DFT results

[r²SCAN] Si self-diffusion along the Σ3 (111)[1-10] symmetric tilt grain boundary in diamond-cubic Si, net charge 0 e (remark: not checked against measurements; a filled level lies in the conduction band, so the defect's own charge may not be the cell's): Em(Si_i) along [11̄0], self-interstitial = 0.31 eV, Em(Si_i) along [112̄], self-interstitial = 0.31 eV